Computed values

We ran SevenNet-0 (machine-learned potential) on cadmium nitride (Cd3N2) (space group R-3c) and found that its lowest zone-centre optic mode frequency (negative when imaginary) is 55.29 1/cm. When TaRhNiAu (space group I-4m2) is calculated with PBEsol, the lowest zone-centre optic mode frequency (negative when imaginary) is 99.03 1/cm. When Ag2Sc2SeSTe2 (space group P1) (on the lattice of Ag2In2SeSTe2) is calculated with SevenNet-0 (machine-learned potential), the lowest zone-centre optic mode frequency (negative when imaginary) is 28.18 1/cm. We ran MACE-MPA-0 (machine-learned potential) on Sr4ZnO5 (space group I4/mmm) and found that its lowest zone-centre optic mode frequency (negative when imaginary) is -234.1 1/cm. When hcp metallic silver (-1% biaxial strain in the (11-20) plane) is calculated with HSEsol, the lowest zone-centre optic mode frequency (negative when imaginary) is 76.45 1/cm. We ran PET-OMAD-S (machine-learned potential) on Rb2PdO2 (space group Immm) and found that its lowest zone-centre optic mode frequency (negative when imaginary) is 66.17 1/cm, its average κ_L at 300 K is 4.561 W m-1 K-1 and its directionally averaged lattice thermal conductivity at 300 K without isotope scattering is 4.633 W m-1 K-1. We ran PBEsol on W2Ta (space group Cmcm) and found that its lowest zone-centre optic mode frequency (negative when imaginary) is 122.1 1/cm. We ran PBEsol on BeHg2STe2 (space group P3m1) and found that its lowest zone-centre optic mode frequency (negative when imaginary) is -50.17 1/cm.